Calculated properties

monoclinic Zr3Hf3N6SO2 in No. 8; HSE06 (remark: doubtful: it includes the strain energy of another functional's geometry); energy of mixing ΔE_mix (reference states: HfZrN2O and HfZrN2S, both in space group Cm) 66.76 meV/atom